DFT results

According to r²SCAN, ordered CuAl0.5Ga0.5O2 (#164) has a CBM effective mass of 0.55 m_e.